Al7 B1 N8 in Cm, no. 8, Sc dopant on an Al site, an ordered alloy, on the 4b site with 4 N neighbours at a mean 1.90 Å by HSE -> minimum Sc–N interatomic distance in charge state -2 2.07 Å, displacement of Sc from the lattice site in charge state -2 0.19 Å